First-principles data

r2SCAN+SOC run on trigonal Zn2InSb2 [P-3m1], (11-20)-oriented surface, t_film = 6.5 Å finished: density of states within about 0.2 eV of the Fermi energy = 0.351 states/eV per atom
r2SCAN+D3(BJ) run on orthorhombic PdCu5Zn6 [Cmmm], (010)-oriented surface, t_film = 11.4 Å finished: density of states within about 0.2 eV of the Fermi energy = 0.340 states/eV per atom
BLYP run on trigonal AgCuAl3 [P-3m1] finished: density of states within about 0.2 eV of the Fermi energy = 0.284 states/eV per atom
PBEsol+D3(BJ) run on monoclinic In3Ga2Sn2 [C2/m], (100)-oriented surface, t_film = 10.2 Å finished: density of states within about 0.2 eV of the Fermi energy = 0.493 states/eV per atom
PBEsol run on NiAl6 [R-3] finished: density of states within about 0.2 eV of the Fermi energy = 0.380 states/eV per atom
HISS run on BaCaZn, (110) thin film, about 11 Å thick, with europium in place of the outermost barium finished: density of states within about 0.2 eV of the Fermi energy = 0.755 states/eV per atom, spin polarisation near the Fermi level = 0.30 %, highest spin magnetic moment among all atomic sites = 7.032 μ_B
LDA run on tetragonal CaBi [P4/mmm] finished: density of states within about 0.2 eV of the Fermi energy = 0.413 states/eV per atom, mean Fermi velocity ⟨v_F⟩ = 9.904 10⁵ m/s
r2SCAN+D3(BJ) run on trigonal Lu2SnCl2 [P-3m1], ultrathin sheet, 2-layer finished: density of states within about 0.2 eV of the Fermi energy = 0.177 states/eV per atom